| Compound | Case | Functional | Remark | log10 of the uptake selectivity for Co(0001) over SiOCH (ratio of rates) at 150 °C |
|---|---|---|---|---|
| bare Co(0001) versus methylated amorphous SiO2 (a model of SiOCH), with 2.8 Si-CH3 and 1.4 OH per nm² | initial uptake of tricarbonyl(trimethylenemethane)ruthenium after the inhibitor bis(dimethylamino)dimethylsilane (100 Pa; a layer with a one-molecule gap in each cell wherever it stays, which leaves Co(0001) and SiOCH with none), precursor supplied at 10 Pa | transition-state theory on rev-vdW-DF2//r2SCAN+rVV10 (no better than guessing on published processes) | this method missed its lab check on sticking probabilities; first steps on ideal surfaces, not a film's selectivity; one patch of a glass that a learned potential made; the slab may have a lower form; this approach missed its lab check on selectivity; uptake on Co(0001) may be too high; uptake on SiOCH may be too low | 11.3 |